When SrAlSbTe4 [P21] is calculated with r2SCAN, the atomic volume is 35.3 Å^3/atom.
We ran r2SCAN on MgTiV₂N₄ [#164] and found that its atomic volume is 9.0 Å^3/atom.